Simulation summary

| compound | space group | case | theory | remark | result |
|---|---|---|---|---|---|
| molybdenum monocarbide | P-6m2 | neutral vacant molybdenum site (Va_Mo), with pure molybdenum as the reservoir for the removed atom | r2SCAN | not checked against measurements | formation energy 5.9 eV |
| bare CoSi2(111), ending in a Si-Co-Si trilayer | - | surface Si atom (bonded to 3 Co and 2 Si, and to N of the adsorbate; 0.1 Å above the adsorbate-free surface's top heavy atom; one of 3 alike) beside intact adsorbed Hf(NMe2)4, coverage 0.91 per nm² | r2SCAN ΔSCF on r2SCAN+rVV10 geometries | its lab check passed, but had no case like this | core-level Si 2p3/2 binding energy (from the Fermi level, calibrated to one measured line) 99.36 eV; core-level Si 2p3/2 binding-energy shift (relative to the substrate's own line) -0.03 eV; initial-state part of the Si 2p3/2 shift (relative to the substrate's own line) -0.07 eV; final-state (screening) part of the Si 2p3/2 shift (relative to the substrate's own line) 0.04 eV |
| splitting of adsorbed N2 into 2 adsorbed nitrogen atoms on the molybdenum (110) surface carrying 12.5 NH species per square nanometer | - | slab area 1.12 × 10⁻¹⁴ cm² per cell | optB88-vdW//rev-vdW-DF2 | not checked against measurements | reaction energy (each species adsorbed separately) -1.69 eV |
| bond scission in SiHCl* yielding SiH* + Cl* on Si-terminated HfSi(210) (axes chosen so that b < c < a) | - | - | rev-vdW-DF2 | - | Si-Cl distance in the transition state (breaking bond) 2.74 Å; magnitude of the transition state's imaginary frequency (rigid slab) 50 cm-1; net Bader charge on the adsorbate in the transition state -0.83 e; zero-point correction to the forward barrier -0.01 eV |
| amorphous Ga2O3 | - | Ga atom (bonded to 5 O; 3.75 Å from the defect) at interstitial H (charge -1; as H on metal; nearest metals Ga at 1.6 Å, Ga at 2.1 Å, Ga at 2.8 Å, Ga at 2.8 Å and Ga at 3.5 Å) | r2SCAN | such values missed their lab check; a learned potential made the glass; usually not the lowest form at this charge | quadrupole coupling C_Q of ⁷¹Ga 13.4 MHz; field-gradient asymmetry η 0.50 |
| thermal ALD of Ru on Ru(0001) from Ru(PhEt)(chd), then O2 | - | doses: 10 Pa for 2 s then 100 Pa for 10 s, with 5 s purges, PhEt: ethylbenzene, chd: 1,3-cyclohexadiene | a mean-field microkinetic model on optB88-vdW//rev-vdW-DF2 (worse than guessing on published processes) | this model missed its lab check; the model has no sink for the precursor's carbon, so any that stays limits growth; self-limited growth | net Ru growth per cycle (400 °C) 2.8 atoms/nm² |
| otherwise H-terminated Si(110) | - | reaction SiH2Cl2(g) → SiHCl2* + H* (dissociative adsorption) at two bonded surface atoms (bare Si and bare Si), slab model with a 1.25 nm² lateral cell | r2SCAN+rVV10 | - | zero-point correction to the activation barrier (from the adsorbed state) 0.00 eV; zero-point correction to the transition-state energy (relative to the separated reactants) 0.00 eV; zero-point correction to the adsorption energy before reaction 0.00 eV; zero-point correction to the reaction energy (from the separated reactants to the product) 0.04 eV |
| In at the Cu(111)/TaN(0001) coincidence interface with N-terminated WC-type TaN | - | one impurity atom per 0.66 nm², near-coincidence match of 4:3 surface cells, in-plane rotation 30°, misfit accommodated by straining TaN -0.6% and -0.6% | PBEsol | not checked against measurements; an idealized interface, with no sites tried inside the TaN | segregation energy from a substitutional site in bulk Cu (negative if bound) (most stable site) -0.01 eV |
| gaseous GeH2(AsH3) | - | name: (arsine)dihydridogermanium | ωB97X-D3(BJ) | - | Ge-H distance (center to ligand) 1.589 Å; Ge-As distance 2.513 Å; As-Ge-H angle 84 degrees; H-Ge-H angle 93 degrees |
| LuSi | Cmcm | Lu vacancy | r2SCAN + transition-state theory with r2SCAN vibrations | this method missed its lab check on diffusion in compounds | log10 of the defect's own diffusion coefficient in cm²/s at 300 °C (along c) -21.7 |
| iridium | Fm-3m | stretched along [111] with all other stress components relaxed to a constant 2 GPa hydrostatic tension, stress and strain in excess of their hydrostatic values | r2SCAN | - | transverse strain (along [1-10], at 1% tensile strain) -0.2 %; transverse strain (along [1-10], at 2.5% tensile strain) -0.5 %; transverse strain (along [1-10], at 5% tensile strain) -0.9 % |
| amorphous ternary oxide containing indium and gallium in a mole ratio of 1 to 1 | - | O atom (bonded to 2 In and 1 Ga at 1.95 to 2.14 Å), no defects, quench #1 | r2SCAN with semicore states | such values missed their lab check; a learned potential made the glass | quadrupole coupling C_Q of ¹⁷O 4.05 MHz |
| sapphire (aluminum(III) oxide) | - | rhodium-on-aluminum substitution (Rh_Al), most favourable atomic arrangement for each defect charge | DD-r2SCAN | not checked against measurements | transition level above valence band (0/-1) 6.32 eV; pressure coefficient of the transition level's height above the valence band (0/-1) 25 meV/GPa; pressure coefficient of the transition level's depth below the conduction band (0/-1) 25 meV/GPa |
| SiO2-capped Si0.5Ge0.5(001) pseudomorphically strained to silicon | - | mean line of the regular Si atoms inside the Si0.5Ge0.5 in a stack | HSE06 ΔSCF | one small model of the interface; the alloy is an ordered stand-in | core-level Si 2p binding energy (from the valence band maximum of Si0.5Ge0.5, calibrated to one measured line) 99.67 eV |
| amorphous SiO2 surface with 4.1 fluorine atoms per square nanometer | - | etch step (*O)2SiF2 + CF3(g) → (*O)SiF2(CF3) + *O• (CF3• breaking the Si-O back bond, from the Si side), 1.45 nm² cell, site where one silicon atom initially has bonds of 1.56 and 1.58 Å to fluorine and 1.60 and 1.61 Å to oxygen and loses the 1.61 Å bond | r2SCAN+rVV10 | one patch of a glass that a learned potential made; one site of one small amorphous model; the surface is metastable, as it has a lower form; charges from the smooth valence density | Bader charge of the reacting O atom at the transition state -0.94 e; Bader charge of the reacting Si atom at the transition state 3.16 e; Bader charge of the reacting C atom at the transition state 1.30 e |
| gaseous Cu(dmap)2 | - | name: bis(1-dimethylamino-2-propoxo)copper | ωB97M-V//ωB97X-D3(BJ) | - | Cu 3d share of the orbital emptied by vertical ionization 37 %; O 2p share of the orbital emptied by vertical ionization 28 %; N 2p share of the orbital emptied by vertical ionization 22 %; H 1s share of the orbital emptied by vertical ionization 5 %; root-mean-square radius of the orbital emptied by vertical ionization 1.9 Å |
| amorphous ternary oxide containing gallium and zinc in a mole ratio of 1 to 1 | - | O atom (bonded to 1 Ga and 2 Zn at 1.77 to 2.06 Å), no defects, quench #2 | r2SCAN | such values missed their lab check; a learned potential made the glass | quadrupole coupling C_Q of ¹⁷O -4.41 MHz; field-gradient asymmetry η 0.85 |
| gaseous VOF3 | - | from the crystal with space group P21/c, 4 formula units per primitive cell | rev-vdW-DF2 | - | dipole moment 0.46 D; lowest harmonic wavenumber 198 cm-1 |
| the Σ21 (4-21)[11-2] symmetric tilt grain boundary in rock-salt HfN | - | - | RPBE | not checked against measurements | work of separation 2.24 J/m² |
| amorphous ternary oxide containing gallium and zinc in a mole ratio of 1 to 2 | - | O atom (neighbours Ga at 1.78 Å (which has 3 O), Zn at 1.93 Å (4 O), Zn at 1.99 Å (4 O); 2.95 Å from the defect) at an O vacancy (charge +1; the missing O was bonded to 2 Ga and 1 Zn; nearest metals Ga at 1.7 Å, Ga at 1.7 Å, Zn at 2.2 Å, Zn at 2.7 Å and Zn at 3.6 Å) | r2SCAN | not checked against measurements; a learned potential made the glass; this form is never the stable one in HSE06 | isotropic ¹⁷O hyperfine coupling -20.5 MHz; principal ¹⁷O hyperfine value (smallest in size) -8.4 MHz; principal ¹⁷O hyperfine value (middle in size) -8.8 MHz; principal ¹⁷O hyperfine value (largest in size) -44.3 MHz |
| Ge (Fd-3m) with Al on 1.56% of the Ge sites (6.8×10²⁰ cm⁻³) | - | periodic array of neutral dopants, at the undoped r2SCAN lattice, no spin-orbit coupling, conduction band edge taken at L | r2SCAN | the same calculation in HSE06 missed its lab check; the band edge that is followed isn't the host's outermost in this method | computed change in the band gap on doping (between the host-like band edges) -0.008 eV |
| dissociation of aqueous C3H5N2⁺ into H⁺ and C3H4N2 | - | ligand, in any protonation state: pyrazole | LC-ωPBE-D3(BJ)/SMD//B3LYP-D4 with no outer waters and a literature proton hydration energy | the same calculation in ωB97M-V/SMD missed its lab check; the method's mean absolute error on like measurements is 3.8 log units | pKa at 25 °C 2.4 |
| wurtzite GaN with B on 16.7% of the cation sites | - | (0001) film at -1% biaxial strain, one quasi-random Ga40B8N48 cell | PBEsol | the same calculation in HSE06 missed its lab check | computed band gap (counting any defect levels) 2.3 eV |
| an O vacancy near the interface of amorphous SiO2 on amorphous InGaZnO4 (model 2) | - | 1.3 Å into the amorphous InGaZnO4 from interface 2, total charge 0, reaction: the O vacancy + H2 → 2 H on its cations | r2SCAN | one path at one site in one model; an end point may not be fully relaxed; not checked against measurements | energy of the final state relative to the neutral site alone and H2 in the gas 0.26 eV |